Q: What does GGA-PBEsol give for Lu₃NbO₇ (Cmcm) (remark: without LO-TO splitting)?
A: The highest-frequency Γ mode without LO–TO splitting is 910 cm-1.

Q: What does PET-OMat-S (machine-learned potential) give for YCr2Ga2 (I4/mmm) (remark: without LO-TO splitting)?
A: The highest-frequency Γ mode without LO–TO splitting is 280 cm-1.